Simulation summary

Q: What does HSE06@PBE give for the (11-20) surface of wurtzite aluminum phosphide (P6_3mc, #186) (5.8 Å thick film)?
A: The electron affinity is 4.23 eV.

Task: estimate the PBE+D3(BJ) result for a freestanding sheet of NbS4W (Pm, #6) (1-layer-thick film).
Answer: formation energy per atom -0.95 eV atom⁻¹